DFT results

Within r2SCAN+rVV10, the (111) facet of RbLaS4 (space group P4/nbm) is found to have a surface energy of 0.50 J/m^2. Within r2SCAN, CaRh6GeBi3 (space group P-6m2) is found to have a ΔEf of -0.35 eV atom⁻¹. A neutral N-site vacancy in Ti4AlSiN2 (space group P-6m2) (μ_N at the N-rich limit) was studied in r2SCAN, where its defect formation energy equals 4.63 eV. Within r2SCAN, Cu3Pb (space group P63/mmc) is found to have a ρ_calc of 10.76 g/cm3, a ΔE vs. competing phases of 184 meV atom⁻¹, a cohesive energy per atom of 3.44 eV atom⁻¹ and a N(EF) of 0.27 per eV per atom. Within r2SCAN, MoRh2 (space group Cmcm) is found to have a rigidity modulus of 143 GPa and a Young's modulus of 369 GPa. Within r2SCAN+rVV10, the (001) facet of AgCd8Sb15 (space group C2) is found to have a surface energy of 0.56 J/m^2. antifluorite Mg2Sn (space group Fm-3m) was studied in r2SCAN, where its ρ_calc equals 3.61 g/cm3, its ΔE vs. competing phases equals -64 meV atom⁻¹ and its cohesive energy per atom equals 2.47 eV atom⁻¹. In experiments on Mg2Sn (Fm-3m), the density is 3.59 g/cm³ (300 K, X-ray). Within PBEsol, the (110) facet of PtS-type PtO is found to have a surface energy of 1.07 J/m^2.